r2SCAN+rVV10 gives cubic RuSe2(100) on cubic SrTiO3(100) an interfacial work of separation of 0.621 J/m^2, a minimum interfacial distance of 2.21 Å and an interface dipole potential step ΔV of 0.352 eV. r2SCAN+rVV10 predicts that R-3m Sb2Te2Se(0001) on P-3m1 Ac2O3(0001) has an interfacial work of separation of 0.419 J/m^2, a minimum interfacial distance of 3.61 Å and an interface dipole potential step ΔV of 0.0649 eV. r2SCAN+rVV10 gives cubic Al(100) on tetragonal CuPN2(101) (remark: this method failed a lab check: work of separation) an interfacial work of separation of 2.64 J/m^2. r2SCAN+rVV10 gives cubic TiCoSb(100) on cubic Si(100) an interfacial work of separation of 2.42 J/m^2, a minimum interfacial distance of 2.22 Å and an interface dipole potential step ΔV of -0.897 eV. r2SCAN+rVV10 gives hexagonal Ti2AlC(0001) on cubic CuAu3(111) an interfacial work of separation of 4.17 J/m^2, a minimum interfacial distance of 2.64 Å and a work function of Ti2AlC minus that of CuAu3 of -0.454 eV. r2SCAN+rVV10 gives cubic GaP(110) on cubic KMgH3(110) an interfacial work of separation of 1.18 J/m^2, a minimum interfacial distance of 1.68 Å and an interface dipole potential step ΔV of 1.56 eV. r2SCAN+rVV10 gives tetragonal Mo2B(101) on tetragonal Ta2B(101), lattice match 3 an interfacial work of separation of 7.38 J/m^2, a minimum interfacial distance of 2.01 Å and a work function of Mo2B minus that of Ta2B of 0.456 eV. r2SCAN+rVV10 predicts that Fm-3m Au(111) on P63/mmc Os(0001), fit 4 has an interfacial work of separation of 3.29 J/m^2, a minimum interfacial distance of 2.67 Å and a work function of Au minus that of Os of -0.132 eV. r2SCAN+rVV10 predicts that orthorhombic PdSe2(001) on cubic CaS(100) has an interfacial work of separation of 0.471 J/m^2, a minimum interfacial distance of 3.13 Å and an interface dipole potential step ΔV of 0.134 eV. r2SCAN+rVV10 predicts that rhombohedral KLuS2(10-14) on tetragonal CuAlSe2(110) has an interfacial work of separation of 0.616 J/m^2, a minimum interfacial distance of 2.27 Å and an interface dipole potential step ΔV of -1.35 eV. r2SCAN+rVV10 predicts that tetragonal MoSi2(110) on InSe(0001) (P6_3/mmc) (remark: this method failed a lab check: work of separation) has an interfacial work of separation of 0.600 J/m^2. r2SCAN+rVV10 predicts that AgMg(110) on Ga-ended Ti2GaC(0001) (211 MAX structure) has an interfacial work of separation of 2.23 J/m^2, a work of adhesion (limited to the metal's work of cohesion) of 2.18 J/m^2, an equilibrium contact angle of 0 ° and an interfacial spacing d of 2.20 Å. r2SCAN+rVV10 gives rhombohedral NaNO3(0001) on hexagonal WSe2(0001) an interfacial work of separation of 0.176 J/m^2, a minimum interfacial distance of 3.18 Å and an interface dipole potential step ΔV of 0.0937 eV. r2SCAN+rVV10 predicts that monoclinic B4C(010) on rhombohedral Zn2SiO4(11-20) has an interfacial work of separation of 3.37 J/m^2, a minimum interfacial distance of 1.43 Å and an interface dipole potential step ΔV of -0.893 eV. r2SCAN+rVV10 predicts that orthorhombic BaH2(001) on cubic AlSb(110) has an interfacial work of separation of 0.822 J/m^2, a minimum interfacial distance of 1.64 Å and an interface dipole potential step ΔV of -2.24 eV. r2SCAN+rVV10 gives Cmc21 Al4CO4(110) on P6322 BaAl2O4(0001) an interfacial work of separation of 2.17 J/m^2, a minimum interfacial distance of 1.79 Å and an interface dipole potential step ΔV of 0.688 eV. r2SCAN+rVV10 gives P21/m Pt6Si5(001) on F-43m BeS(110), fit 3 (remark: this method failed a lab check: work of separation) an interfacial work of separation of 0.821 J/m^2. r2SCAN+rVV10 predicts that trigonal Rb2PtC2(10-10) on cubic Dy2O3(110) has an interfacial work of separation of 0.865 J/m^2, a minimum interfacial distance of 2.63 Å and an interface dipole potential step ΔV of -1.75 eV. r2SCAN+rVV10 predicts that cubic NaF(100) on hexagonal CdSe(11-20) has an interfacial work of separation of 0.231 J/m^2, a minimum interfacial distance of 2.38 Å and an interface dipole potential step ΔV of -1.06 eV. r2SCAN+rVV10 predicts that cubic HoTl(110) on hexagonal YGa2(0001) has an interfacial work of separation of 2.26 J/m^2, a minimum interfacial distance of 2.86 Å and a work function of HoTl minus that of YGa2 of -0.468 eV. r2SCAN+rVV10 predicts that orthorhombic NiGe(101) on cubic HfO2(110) (remark: this method failed a lab check: work of separation) has an interfacial work of separation of 1.33 J/m^2. r2SCAN+rVV10 predicts that tetragonal Sn(110) on tetragonal Hf3Si2(100), lattice match 4 has an interfacial work of separation of 2.45 J/m^2, a minimum interfacial distance of 2.63 Å and a work function of Sn minus that of Hf3Si2 of 1.11 eV. r2SCAN+rVV10 gives P-3m1 CaMg2N2(0001) on Cmcm BaZnOS(110) an interfacial work of separation of 1.57 J/m^2, a minimum interfacial distance of 2.03 Å and an interface dipole potential step ΔV of -1.02 eV. r2SCAN+rVV10 predicts that cubic Ag(111) on hexagonal Y5Si3(0001) has an interfacial work of separation of 1.89 J/m^2, a minimum interfacial distance of 2.67 Å and a work function of Ag minus that of Y5Si3 of 2.17 eV.